First-principles data

## MgCdIn4O8 [#160], neutral indium self-interstitial, 28-site supercell, all Δμ = 0 relative to the elemental phases
r2SCAN results
defect formation enthalpy ΔH_f: 4.4 eV